Simulation summary

r2SCAN run on YMg3Pt12 in P4/mmm, No. 123 finished: imaginary part of the dielectric constant due to interband transitions at 0.5 eV = 68, imaginary part of the dielectric constant due to interband transitions at 0.75 eV = 38, imaginary part of the dielectric constant due to interband transitions at 1 eV = 34, imaginary part of the dielectric constant due to interband transitions at 1.25 eV = 28, imaginary part of the dielectric constant due to interband transitions at 1.5 eV = 26, imaginary part of the dielectric constant due to interband transitions at 2 eV = 25